Computed values

rev-vdW-DF2 gives the transition state for diffusion of N into the Si/Ti-terminated Ti5Si3(0001) surface (the most weakly bound atom of an adsorbed layer of 4.2 N atoms/nm² (2 per cell), with the others left on the surface, between its most stable site on the surface and that up to 2.15 Å deep) (remark: a whole plane shifted sideways, so it may depend on the slab's size; rough, as the saddle is mainly a motion of other atoms) a N vib. freq. (fixed host, lower of 2 modes ⊥ to path) of 359 cm-1 and a N vib. freq. (fixed host, higher of 2 modes ⊥ to path) of 772 cm-1.